1. α-alumina in R-3c, no. 167, F–Y defect pair (F_O–Y_Al), charge 0, spin 1/2, about C1 symmetry, nucleus: Al with 5 O at 1.78 to 2.11 Å, 2.73 Å from the atom with the most spin: HSE06 (remark: this charge is never the stable one; the isotropic part lacks core polarization) smallest-magnitude principal value of the ²⁷Al hyperfine tensor 689 MHz, intermediate-magnitude principal value of the ²⁷Al hyperfine tensor 690 MHz, largest-magnitude principal value of the ²⁷Al hyperfine tensor 787 MHz